Calculated properties

Formula; Space group; Functional; Result
Ca5AgO6; C2/m; r2SCAN; "ratio of bulk modulus to shear modulus 1.80; speed of sound (longitudinal) 6.96 km/s; transverse elastic wave velocity v_t 3.93 km/s; mean sound velocity v_m 4.37 km/s; Debye temperature θ_D 545 K; κ_ph,min 1.4 W m⁻¹ K⁻¹"
CS₄Y₅; I4/mmm; r2SCAN; "free-carrier plasma frequency 4.38 eV; v_F,rms 6.80 ×10⁵ m/s; ρ·λ 18.2 ×10⁻¹⁶ Ω m²; lowest plasma frequency ω_p 2.90 eV; maximum Drude plasma frequency 4.95 eV; ρ_0λ along the best axis 14.5 ×10⁻¹⁶ Ω m²"
cubic O₃PbV; Pm3̄m; r2SCAN+U; "magnetic moment on the vanadium atom 0.93 μ_B; magnetic moment on the oxygen atom -0.06 μ_B"
Cl₁₂Rb₄RhSb; P4/mmm; r2SCAN+rVV10 shifted to the HSE06 gap; "n(E ⊥ c) at 589 nm 1.70; refractive index n_c at 589 nm 1.63"
I₈NW₂; P1̄; r2SCAN+U+rVV10; "magnetic moment on the tungsten atom 0.62 μ_B; magnetic moment on the nitrogen atom -0.40 μ_B"
AlPtTi; P6̄2m; r2SCAN; "N(E_F) including spin-orbit coupling 0.37 per eV per atom; atomisation energy per atom including spin-orbit effects 5.43 eV atom⁻¹"
Sc4Cu3Ga16; P4/mmm; r2SCAN; "⟨V_Bader⟩(Sc) 11.8 Å3; ⟨V_Bader⟩(Cu) 14.1 Å3; ⟨V_Bader⟩(Ga) 18.4 Å3"
GeLa₂Si₂; Cmcm; r2SCAN; volume 24 Å^3/atom
CuNpSe₃Tl; Cmcm; r2SCAN+rVV10; formation energy -1.1 eV atom⁻¹
VO(S2O7)(SO4); P-1; r2SCAN+rVV10; "elastic stiffness constant C11 137 GPa; elastic stiffness constant C12 6.1 GPa; elastic stiffness constant C13 23.3 GPa; elastic stiffness constant C22 30.8 GPa; elastic stiffness constant C23 -1.4 GPa; elastic stiffness constant C33 36.2 GPa"
BaO₈V₂Zr; C2/m; r2SCAN; splitting of the top two valence bands 0.02 eV
Ir₂Y₄Zn; R3̄m; r2SCAN; "4d-projected local density of states at the Fermi level per eV per yttrium atom 0.74; 5d-projected local density of states at the Fermi level per eV per iridium atom 0.23; 3d-projected local density of states at the Fermi level per eV per zinc atom 0.017"
ScNbCo2Bi2; Pmn21; r2SCAN; r2SCAN band gap without spin-orbit coupling 0.86 eV
AsCa₄NTe; Cmcm; r2SCAN+rVV10; "V_zz at the As nucleus -4.87 ×10²¹ V/m²; η_Q(As) 0.11; modulus of the arsenic nuclear quadrupole coupling e²Qq/h 36.6 MHz; maximum arsenic nuclear quadrupole resonance (NQR) frequency 18.4 MHz; V_zz at the N nucleus 1.84 ×10²¹ V/m²; η_Q(N) 0.09"
FrOTl; C2/m; r2SCAN+rVV10; "avg. Bader charge (Fr) 0.77 e; avg. Bader charge (Tl) 0.47 e; avg. Bader charge (O) -1.25 e"
AuLa₄PTe₂; P2/m; r2SCAN+rVV10; density of states at the Fermi level 0.76 per eV per atom